{"formula": "tetragonal WCo4Al3", "sg": "I4/mmm, #139", "xc": "PBEsol+SOC", "net moment [μB per atom]": 0.4}
{"formula": "trigonal Ni9Ga2Ge", "sg": "P-3m1, #164", "xc": "DFT (PBEsol)", "net moment [μB per atom]": 0.1}